DFT results

Calculations on tetragonal CuNpOSb in P4/nmm, tetragonal (+3.6% shear strain between [110] and [001]) with CHGNet 0.3.0 (machine-learned potential) (remark: doubtful: it relaxed to a cell whose proportions differ from the given one's by over 8%) yield a strain energy per atom of 0.982 meV per atom and a shear stress σs of 0.469 GPa.
Calculations on trigonal GeInTe₃ in P3̄1m, trigonal (+1% biaxial strain in the (0001) plane) with rev-vdW-DF2 yield a strain energy per atom of 1.517 meV per atom and an avg. in-plane stress (+ = tension) of 0.778 GPa.
With DFT (LDA), we obtain for GeS2 in I-42d (+1% biaxial strain in the (100) plane) a strain energy per atom of 1.009 meV per atom and an avg. in-plane stress (+ = tension) of 0.731 GPa.
Calculations on cubic PdPtTa₆ in Pm3̄, cubic (+1.6% uniaxial strain along [111], other dimensions held) with EAM (force field) yield a strain energy per atom of 3.085 meV per atom and an applied uniaxial stress (σ > 0 for tension) of 3.408 GPa.